r2SCAN+U+rVV10 run on Bi2CoO5 (P1, triclinic) finished: atomic volume = 13 Å3/atom